Computed values

- ordered Ta2.5Nb0.5Si2 (P4/m, #83): rSCAN DOS near EF (about ±0.4 eV) 0.520 states/eV per atom
- Ba-Rh compound Ba2Rh (P-3m1, #164), neutral Rh monovacancy (V_Rh) (site 2 of 2), 36-atom simulation cell: r2SCAN DOS near EF (about ±0.4 eV) 0.642 states/eV per atom
- MgPdNiO4 (Imma), Ir substituting for Pd, 1 in 4: r2SCAN DOS near EF (about ±0.4 eV) 0.204 states/eV per atom, spin polarisation near the Fermi level 45.96 %, net spin magnetic moment per cell 6.9 μB, largest atomic spin magnetic moment 1.614 μB
- titanium oxide Ti4O5 (I4/m, #87): r2SCAN+D3(BJ) DOS near EF (about ±0.4 eV) 0.483 states/eV per atom
- TiNbRu6 (P4/mmm), neutral Ru-on-Nb antisite, 32-atom cell: HSE06 DOS near EF (about ±0.4 eV) 0.889 states/eV per atom
- Sc4AsTe3 (Cmmm, #65), substitutional Ni impurity at the As site (Ni_As), sublattice concentration 1/4: LDA DOS near EF (about ±0.4 eV) 0.561 states/eV per atom
- hafnium dodecaboride (HfB12) (Fm-3m, #225): MS-B86bl DOS near EF (about ±0.4 eV) 0.095 states/eV per atom
- Zr-Ni-Cu compound ZrNiCu4 (F-43m, #216): HSE06 DOS near EF (about ±0.4 eV) 0.319 states/eV per atom
- zirconium gold tin carbide Zr4AuSnC2 (P-6m2, #187): HSE06 DOS near EF (about ±0.4 eV) 0.449 states/eV per atom
- Sr-In-Ga compound Sr3In7Ga4 (P-1, #2), neutral In monovacancy (V_In) (4-fold site), 28-atom simulation cell: r2SCAN+rVV10 DOS near EF (about ±0.4 eV) 0.349 states/eV per atom
- tungsten indium oxide WInO4 (P21/c, #14): MS1 DOS near EF (about ±0.4 eV) 0.396 states/eV per atom
- Np2SO (P4/mmm, #123): LDA DOS near EF (about ±0.4 eV) 2.545 states/eV per atom, spin polarisation near the Fermi level 74.02 %, largest atomic spin magnetic moment 3.207 μB